Simulation summary

Task: estimate the HSE06 hybrid DFT result for Sn on the Zn site (Sn_Zn) in Cu₂ZnSnS₄ (space group Pmn2₁, #31) (remark: further charges may be stable).
Answer: transition level ε(2+/+) measured from the VBM 0.47 eV, transition level ε(2+/+) measured down from the CBM 0.75 eV, transition level ε(+/0) measured from the VBM 0.57 eV and transition level ε(+/0) measured down from the CBM 0.65 eV

Task: estimate the HSE06 hybrid DFT result for substitutional Te on the As site (Te_As) in GeSi₂As₃ (space group C2/m, #12) (4i position, fractional coordinates 0.04, 0, 0.33).
Answer: transition level ε(+/0) measured from the VBM 1.21 eV and transition level ε(+/0) measured down from the CBM 0.04 eV